DFT results

With r2SCAN+rVV10, we obtain for the etch step (*CH2)2(*O)SiF + HF(g) + H2O(g) → (*CH2)(*O)SiF2 + *CH3 + H2O(g) (HF breaking the Si-C back bond, with H2O as the proton's relay; CH2 in place of two of the site's O neighbours) on hydroxylated (101) surface of α-cristobalite SiO₂ with 4.9 single silanol groups nm⁻² (1.63 nm² slab cell) (remark: not checked against measurements) a combined adsorption energy of the two reactant molecules before reaction (negative = exothermic) of -1.36 eV, a ΔE_rxn (separated reactants → separated products) of -1.07 eV, an E(adsorbed products) − E(separated reactants) of -1.62 eV and a reaction energy of the product desorption step of 0.55 eV.